First-principles data

formula  system  functional  remark  d(Si–O) between the attacked and leaving atoms [Å]  Si(attacked)–O(molecule) distance [Å]  d(O_molecule–H_transferred) [Å]  interatomic distance between the departing O and the migrating H [Å]
low-k organosilicate glass (SiCOH) with a 1:3 CH3:Si ratio (Si30C10O55H30 supercell)  reaction Si-O + H2O → Si-OH + H-O of one molecule with one Si-O bond, pre-reaction complex at a representative 1.6 Å Si–O bond, attacked Si coordinated by 4 O, leaving O by 2 Si at 164° to that bond  r2SCAN+rVV10  the glass is a bond-switching model  1.60  3.83  0.97  3.61